- low-density amorphous InGaZnO₄ (5.53 g/cm³), O atom (bonded to 3 In and 1 Ga; 3.54 Å from the defect) at an O vacancy holding one H (charge -1; as H on metal; the missing O was bonded to 2 In and 1 Zn; nearest metals In at 2.0 Å, In at 2.1 Å, Zn at 2.7 Å, Zn at 3.5 Å and In at 3.6 Å): r²SCAN (remark: such values missed their lab check; a learned potential made the glass; it may ionize in a larger cell; metals trap two of the electrons, and in HSE06 such forms are almost never as stable as charge +1) nuclear quadrupole coupling constant C_Q of ¹⁷O -2.46 MHz, EFG tensor asymmetry 0.28
- α-cristobalite SiO2(101) with 4.9 single silanols per nm², reaction O-Zr(C5H5)(NMe2)2* + H → O-Zr(C5H5)(NMe2)* + HNMe2 (ligand's removal by a hydrogen atom; following O-H* + ZrCp(NMe2)3 → O-Zr(C5H5)(NMe2)2* + HNMe2; the grafted Zr is bonded to one O of the surface), 1.63 nm² cell: HSE06-D3(BJ)//r²SCAN+rVV10 (remark: not checked against measurements) E_TS relative to separated reactants -0.34 eV